[hybrid DFT (HSE06)] trigonal Sr3Ca2YAlSn5O18 [No. 143]: volume = 13.7 A^3/atom
[DFT (r2SCAN)] orthorhombic KSrBi [No. 62]: volume = 42.0 A^3/atom
[DFT (r2SCAN)] monoclinic Pb2GeTa4O13 [No. 4]: volume = 14.8 A^3/atom
[DFT (r2SCAN)] tetragonal La3Lu5Pd4 [No. 123]: volume = 24.8 A^3/atom
[DFT (r2SCAN)] tetragonal MgFeGe [No. 129]: volume = 16.0 A^3/atom
[DFT (r2SCAN)] triclinic Ba2SrAg3Cu3Si3Te12 [No. 1]: volume = 31.5 A^3/atom
[r2SCAN+rVV10] orthorhombic ZnGaAsS [No. 25]: volume = 20.9 A^3/atom
[DFT (r2SCAN)] hexagonal MgSi12C12 [No. 187]: volume = 10.6 A^3/atom
[DFT (r2SCAN)] orthorhombic V3BN [No. 62]: volume = 9.8 A^3/atom
[DFT (r2SCAN)] monoclinic KAsP2O7 [No. 5]: volume = 14.6 A^3/atom
[DFT (r2SCAN)] Tl2Ti2O7 [P21/c]: volume = 12.0 A^3/atom
[r2SCAN+rVV10] tetragonal Ba2InVO6 [No. 99]: volume = 13.6 A^3/atom
[r2SCAN+rVV10] orthorhombic nitrosonium tetrafluoroborate [No. 19]: volume = 11.3 A^3/atom
[r2SCAN+rVV10] rhombohedral TiTa3Te3I5 [No. 160]: volume = 29.1 A^3/atom
[DFT (r2SCAN)] orthorhombic Y5Ga2Pb13 [No. 25]: volume = 28.0 A^3/atom
[r2SCAN+U] Cs2CuAuO2 [P42/mnm]: volume = 25.7 A^3/atom